Computed values

hexagonal gallium(III) nitride, Sb substitutional on Ga (Sb_Ga), defect charge +2, conc. 1E20 cm-3, w/o free-carrier scattering, directional avg. by HSE06 (partly with r²SCAN force constants) + T-matrix and Boltzmann transport (remark: the same calculation in r2SCAN missed its lab check on dopants that give free carriers; the defect's scattering is probably a little low) → lattice thermal conductivity suppression (1 − κL/κL,0) at 300 K 36 %, increase in thermal resistivity at 300 K 2.3 m K/kW
a shorted capacitor of wurtzite ZnO (0001) between Rh(111) electrodes, 8 cation planes thick, fcc Rh strained to fit the film, abrupt single-domain model by PBEsol on r²SCAN+rVV10 geometries (remark: not checked against measurements; carriers spilled into the film in r2SCAN+rVV10, so barriers and fields reflect a pinned band edge, not the interface) → E⊥ in the film (normal to the film plane, negative if opposing P) 3.6 MV/cm
fluorinated monoclinic HfO2(-111) with 18.3 × 10¹⁴ F atoms/cm², one impact of a neutral 25 eV H atom, normal impact, in-plane distance from the aim point 1.14 Å for F (height 1.0 Å) and 1.30 Å for Hf (depth 0.5 Å), sample at 0 K, depths referenced to the topmost host atom, negative outward by r²SCAN molecular dynamics (remark: one trajectory, not a mean) → instantaneous slab kinetic energy (t = 0.1 fs) 0.00 eV, instantaneous slab kinetic energy (t = 1 fs) 0.00 eV, instantaneous slab kinetic energy (t = 2 fs) 0.00 eV, instantaneous slab kinetic energy (t = 2.9 fs) 0.00 eV, instantaneous slab kinetic energy (t = 3.8 fs) 0.01 eV, instantaneous slab kinetic energy (t = 4.8 fs) 0.03 eV
AlSb (aluminum antimonide) [F-43m], γ-line for a rigid shift of 1/2[1-10] on the (111) plane, shuffle plane, p-type with a carrier density of 10×10²⁰ cm⁻³ by r²SCAN (remark: not checked against measurements) → unstable stacking fault energy γ_usf with relaxation only normal to the slip plane 939 mJ/m², fractional slip displacement at the energy maximum, relaxed only along the plane normal 0.5, τ_max (relaxed only along the normal) 7.47 GPa